Simulation summary

- Fe3Ni2 (space group P4/mmm): r2SCAN meta-GGA Fe 3d PDOS at EF (states/eV/Fe atom) 0.67, Ni 3d PDOS at EF (states/eV/Ni atom) 0.40